1. PdAuAl2 (Pmn2_1): r²SCAN (remark: doubtful: the cell and its end members may not have kept one structure) AuAl–PdAl mixing energy (Pnma endmembers as reference) -40.12 meV per atom
2. CuZn2Al, (100) film, slab thickness of about 9 Å, indexed in the ordered cell, Al atoms nearest the surface replaced with Au: LDA (remark: doubtful) near-Fermi-level density of states (DOS, window half-width ≈ 0.2 eV) 0.275 states/eV per atom
3. Pd2Au3AgIn3 (P-62m), neutral antisite silver on the indium sublattice (Ag_In), 27-atom host supercell, chemical potentials taken from the elemental phases: PBEsol defect formation energy 0.22 eV
4. TaNbV2N4 (P-6m2), C substituting for N (next to 3 Ta and 3 V), 1 in 16: r²SCAN unit cell dimension a 2.884 Å, c lattice constant 10.71 Å, average distance from the dopant site to its 6 nearest neighbors 2.127 Å, atomic volume change ΔΩ/Ω0 0.268 %
5. MnBiS2Cl (Pnma), (010) slab, 7.7 Å thick layer: PBEsol (remark: not the ground state) conduction band minimum below the vacuum level 4.23 eV
6. Hg2Mo2O7 (P2/c), platinum dopant on a mercury site (Pt_Hg), site fraction 1/8: HSE06 unit cell dimension a 5.966 Å, unit-cell parameter b 3.964 Å, c lattice constant 14.62 Å, mean nearest-neighbor distance dNN of the dopant site 1.948 Å, atomic volume change ΔΩ/Ω0 -3.044 %
7. CaMg2Cu2, (010) film, thickness ≈ 9 Å, indices referred to the ordered cell: r²SCAN (remark: doubtful) near-Fermi-level density of states (DOS, window half-width ≈ 0.2 eV) 0.519 states/eV per atom
8. MgNi2Al (Fm-3m), neutral antisite aluminum on the magnesium sublattice (Al_Mg), 32-atom host supercell, chemical potentials taken from the elemental phases: LDA (remark: doubtful: it includes the strain energy of another functional's geometry) defect formation energy -1.11 eV
9. Ba3Ga2 (P4/mbm), neutral Ba vacancy (15-fold site), 40-atom cell, Ba-rich: r2SCAN+SOC (remark: doubtful: it includes the strain energy of another functional's geometry) defect formation energy 1.68 eV
10. MgYSn2 (P4/mmm), neutral antisite magnesium on the tin sublattice (Mg_Sn), 32 atoms per supercell: HISS near-Fermi-level density of states (DOS, window half-width ≈ 0.4 eV) 0.391 states/eV per atom
11. Ru2CoCuAl4 (P4mm): LDA+SOC total magnetic moment per atom 0.00 μB/atom
12. ordered La2FeAl0.5Ga0.5C (I4/mmm): r²SCAN V/N 22.0 A^3/atom
13. In2NP (Cm), neutral indium vacancy defect (Vac_In) (site 5 of 6), 36 atoms per supercell: mBEEF (remark: doubtful: the moment doesn't fit the electron count, so bands are partly filled on this k-mesh) net μ_spin per cell 2.707 Bohr magnetons, largest single-site spin moment (m_max) 0.591 Bohr magnetons
14. Cu2ZnSnS4 (I-4), gold dopant on a copper site (Au_Cu) (site 2 of 2), site fraction 1/8: r²SCAN unit cell dimension a 5.448 Å, c lattice constant 10.87 Å, average distance from the dopant site to its 4 nearest neighbors 2.481 Å, atomic volume change ΔΩ/Ω0 1.677 %
15. Mg14InBi (P4/mmm), neutral magnesium vacancy defect (Vac_Mg) (site 1 of 5), 32 atoms per supercell: SOGGA near-Fermi-level density of states (DOS, window half-width ≈ 0.4 eV) 0.396 states/eV per atom
16. Ta4FeZn (P4/mcc), neutral iron vacancy defect (Vac_Fe), 24-atom host supercell, chemical potentials taken from the elemental phases: PBEsol defect formation energy 2.45 eV